Computed values

* Co(cyclo[CCHCHCHCH])(CO)2 adsorbed on Al/Co-terminated CoAl(110): rev-vdW-DF2 nearest-neighbour Co_ads–Al_surf distance 2.28 Å, shortest bond between an Co atom of the adsorbate and an Co atom of the surface 2.50 Å, nearest-neighbour C_ads–Co_surf distance 1.85 Å, nearest-neighbour C_ads–Al_surf distance 2.35 Å, nearest-neighbour H_ads–Co_surf distance 1.66 Å, length of the longest Co-C bond within the adsorbed species 2.29 Å
* Co(CO)3(NO) on the bare NiAl(110) surface, coverage 1.08 per nm², intact: r2SCAN+rVV10 shortest interfacial Co-Al bond, adsorbate Co to substrate Al 2.56 Å, shortest interfacial N-Al bond, adsorbate N to substrate Al 1.90 Å, shortest interfacial C-Ni bond, adsorbate C to substrate Ni 1.89 Å, shortest interfacial N-Ni bond, adsorbate N to substrate Ni 1.87 Å, shortest interfacial O-Al bond, adsorbate O to substrate Al 1.81 Å, largest-magnitude change in N-O bond length on adsorption (signed) 0.258 Å